Computed values

1. Ga₂AlP₃ (I4̄m2, tetragonal), P = 6 GPa: GFN1-xTB (tight binding) volume 21 Å³ per atom
2. SrCu₂SiS₃Se (P1, triclinic): PBEsol volume 20 Å³ per atom